Simulation summary

With r²SCAN, we obtain for a complex of a copper interstitial defect and a tin atom occupying a silicon lattice site in alpha-quartz SiO2 (space group P3221, trigonal) (q = +1) (remark: such values missed their lab check) an initial-state O 1s core-level shift ΔEB with respect to the perfect crystal for the atom at 1.2 Å from the defect centre of 1.89 eV, an initial-state O 1s core-level shift ΔEB with respect to the perfect crystal for the atom at 1.7 Å from the defect centre of 1.14 eV, an initial-state Si 2p core-level shift ΔEB with respect to the perfect crystal for the atom at 2.8 Å from the defect centre of 0.95 eV, an initial-state O 1s core-level shift ΔEB with respect to the perfect crystal for the atom at 2.8 Å from the defect centre of 1.01 eV, an initial-state Si 2p core-level shift ΔEB with respect to the perfect crystal for the atom at 3.0 Å from the defect centre of 0.69 eV and an initial-state O 1s core-level shift ΔEB with respect to the perfect crystal for the atom at 3.1 Å from the defect centre of 1.03 eV. With r²SCAN, we obtain for F on O's site next to interstitial H in HfZrO4 (space group Pc) (polar orthorhombic phase, Hf and Zr in alternate (001) planes, charge 0, on the O site with 2 Zr at 2.04 to 2.16 Å and 1 Hf at 2.13 Å) (remark: such values missed their lab check) an initial-state O 1s core-level shift ΔEB with respect to the perfect crystal for the atom at 2.4 Å from the defect centre of 0.19 eV, a mean initial-state O 1s binding energy shift of 2 atoms at 2.7 Å from the defect centre, relative to the pristine crystal of 0.15 eV, a mean initial-state O 1s binding energy shift of 2 atoms at 2.8 Å from the defect centre, relative to the pristine crystal of 0.05 eV, an initial-state O 1s core-level shift ΔEB with respect to the perfect crystal for the atom at 3.0 Å from the defect centre of -0.20 eV, an oxygen 1s initial-state core-level shift (CLS) in binding energy with respect to the pristine crystal, for the one atom with the lower value among 2 inequivalent types 3.2 Å from the center of the defect of -0.08 eV and an initial-state O 1s core-level binding energy shift relative to the pristine crystal for an atom 3.2 Å from the defect center (higher value of 2 inequivalent site types at that distance) of 0.07 eV. Calculations on a niobium atom occupying a gallium lattice site in InGaZnO4 (space group P2/m, monoclinic) (+2 charge state, Ga and Zn arranged in ordered rows) with r²SCAN (remark: such values missed their lab check) yield an initial-state O 1s core-level shift ΔEB with respect to the perfect crystal for the atom at 1.8 Å from the defect centre of 1.61 eV, an oxygen 1s initial-state core-level shift (CLS) in binding energy with respect to the pristine crystal, for the one atom with the lower value among 2 inequivalent types 1.9 Å from the center of the defect of 1.29 eV, an initial-state O 1s core-level binding energy shift relative to the pristine crystal, averaged over 2 atoms at 1.9 Å from the defect center (higher value of 2 inequivalent site types at that distance) of 1.54 eV and an initial-state O 1s core-level shift ΔEB with respect to the perfect crystal for the atom at 2.2 Å from the defect centre of 1.30 eV. With r²SCAN, we obtain for a complex of a hydrogen interstitial defect and a carbon atom occupying an aluminum lattice site in corundum (Al2O3) (q = +2) (remark: such values missed their lab check) an initial-state O 1s core-level binding energy shift relative to the pristine crystal for an atom 3.1 Å from the defect center (higher value of 2 inequivalent site types at that distance) of 0.77 eV, an initial-state O 1s core-level shift ΔEB with respect to the perfect crystal for the atom at 3.2 Å from the defect centre of 0.26 eV, an initial-state O 1s core-level shift ΔEB with respect to the perfect crystal for the atom at 4.1 Å from the defect centre of 0.89 eV, a mean initial-state O 1s binding energy shift of 2 atoms at 4.2 Å from the defect centre, relative to the pristine crystal of 0.84 eV, an initial-state O 1s core-level shift ΔEB with respect to the perfect crystal for the atom at 5.0 Å from the defect centre of 2.19 eV and an initial-state O 1s core-level shift ΔEB with respect to the perfect crystal for the atom at 6.0 Å from the defect centre of 1.08 eV. With r²SCAN, we obtain for a complex of a hydrogen interstitial defect and an indium atom occupying a hafnium lattice site in baddeleyite-type HfO2 (q = 0) (remark: such values missed their lab check) an initial-state O 1s core-level shift ΔEB with respect to the perfect crystal for the atom at 1.1 Å from the defect centre of 1.55 eV, an initial-state O 1s core-level shift ΔEB with respect to the perfect crystal for the atom at 2.1 Å from the defect centre of -0.26 eV, a mean initial-state O 1s binding energy shift of 2 atoms at 2.2 Å from the defect centre, relative to the pristine crystal of -0.22 eV, an initial-state O 1s core-level shift ΔEB with respect to the perfect crystal for the atom at 2.7 Å from the defect centre of -0.14 eV, a mean initial-state O 1s binding energy shift of 2 atoms at 3.1 Å from the defect centre, relative to the pristine crystal of 0.04 eV and an initial-state O 1s core-level shift ΔEB with respect to the perfect crystal for the atom at 3.2 Å from the defect centre of -0.07 eV. Calculations on a complex of an oxygen self-interstitial and a tin atom occupying a gallium lattice site in monoclinic Ga2O3 (defect charge -1, 3-fold O site (O–Ga 1.84–1.94 Å) and 6-fold Ga site (Ga–O 1.94–2.07 Å)) with r²SCAN (remark: such values missed their lab check) yield an initial-state O 1s core-level shift ΔEB with respect to the perfect crystal for the atom at 1.2 Å from the defect centre of -0.88 eV, an initial-state O 1s core-level shift ΔEB with respect to the perfect crystal for the atom at 1.3 Å from the defect centre of -1.45 eV, an initial-state O 1s core-level shift ΔEB with respect to the perfect crystal for the atom at 2.6 Å from the defect centre of -0.10 eV, an initial-state O 1s core-level binding energy shift relative to the pristine crystal, averaged over 2 atoms at 2.7 Å from the defect center (lower value of 2 inequivalent site types at that distance) of -0.38 eV, an initial-state O 1s core-level binding energy shift relative to the pristine crystal for an atom 2.7 Å from the defect center (higher value of 2 inequivalent site types at that distance) of -0.20 eV and an initial-state O 1s core-level shift ΔEB with respect to the perfect crystal for the atom at 3.0 Å from the defect centre of -0.19 eV. Calculations on a complex of an oxygen self-interstitial and a hydrogen interstitial defect in cubic Y2O3 (q = +1) with r²SCAN (remark: such values missed their lab check) yield an initial-state O 1s core-level shift ΔEB with respect to the perfect crystal for the atom at 4.0 Å from the defect centre of 0.49 eV, an initial-state O 1s core-level shift ΔEB with respect to the perfect crystal for the atom at 4.2 Å from the defect centre of 0.17 eV, an initial-state O 1s core-level shift ΔEB with respect to the perfect crystal for the atom at 4.3 Å from the defect centre of 0.05 eV, an initial-state O 1s core-level shift ΔEB with respect to the perfect crystal for the atom at 4.5 Å from the defect centre of 0.29 eV, an oxygen 1s initial-state core-level shift (CLS) in binding energy with respect to the pristine crystal, for the one atom with the lower value among 2 inequivalent types 4.6 Å from the center of the defect of 0.31 eV and an initial-state O 1s core-level binding energy shift relative to the pristine crystal for an atom 4.6 Å from the defect center (higher value of 2 inequivalent site types at that distance) of 0.47 eV. With r²SCAN, we obtain for interstitial H next to interstitial H in wurtzite ZnO (space group P63mc) (charge 0) (remark: such values missed their lab check) a mean initial-state O 1s binding energy shift of 3 atoms at 2.3 Å from the defect centre, relative to the pristine crystal of -0.08 eV and a mean initial-state O 1s binding energy shift of 3 atoms at 2.4 Å from the defect centre, relative to the pristine crystal of -0.12 eV. Calculations on a palladium atom occupying a zirconium lattice site in monoclinic ZrO2 (space group P21/c, monoclinic) (q = -2) with r²SCAN (remark: such values missed their lab check) yield an initial-state O 1s core-level shift ΔEB with respect to the perfect crystal for the atom at 3.2 Å from the defect centre of -0.28 eV. With r²SCAN, we obtain for F on O's site next to P on Si's site in Si2N2O (space group Cmc21) (charge 0) (remark: such values missed their lab check) an initial-state O 1s core-level shift ΔEB with respect to the perfect crystal for the atom at 4.1 Å from the defect centre of -0.19 eV, an initial-state N 1s core-level shift ΔEB with respect to the perfect crystal for the atom at 4.3 Å from the defect centre of 0.05 eV and an initial-state N 1s core-level shift ΔEB with respect to the perfect crystal for the atom at 6.6 Å from the defect centre of -0.16 eV. Calculations on a complex of a vacancy on the indium sublattice and a hafnium atom occupying an indium lattice site in bixbyite In2O3 (Q = -2 e, one In site with CN = 6, d(In–O) = 2.18 Å, the other with CN = 6, d(In–O) = 2.13–2.23 Å) with r²SCAN (remark: such values missed their lab check) yield an initial-state O 1s core-level shift ΔEB with respect to the perfect crystal for the atom at 3.2 Å from the defect centre of -0.63 eV, an initial-state O 1s core-level shift ΔEB with respect to the perfect crystal for the atom at 3.7 Å from the defect centre of -0.53 eV and a mean initial-state O 1s binding energy shift of 2 atoms at 3.9 Å from the defect centre, relative to the pristine crystal of -1.60 eV. Calculations on a complex of a hydrogen interstitial defect and a fluorine atom occupying an oxygen lattice site in anatase TiO2 (q = +2) with r²SCAN (remark: such values missed their lab check) yield an oxygen 1s initial-state core-level shift (CLS) in binding energy with respect to the pristine crystal, for the one atom with the lower value among 2 inequivalent types 4.1 Å from the center of the defect of 0.12 eV, an initial-state O 1s core-level binding energy shift relative to the pristine crystal, averaged over 2 atoms at 4.1 Å from the defect center (higher value of 2 inequivalent site types at that distance) of 0.36 eV, a mean initial-state O 1s binding energy shift of 2 atoms at 4.4 Å from the defect centre, relative to the pristine crystal of 0.29 eV, an initial-state O 1s core-level shift ΔEB with respect to the perfect crystal for the atom at 5.5 Å from the defect centre of 0.33 eV and an initial-state O 1s core-level shift ΔEB with respect to the perfect crystal for the atom at 5.8 Å from the defect centre of 0.26 eV.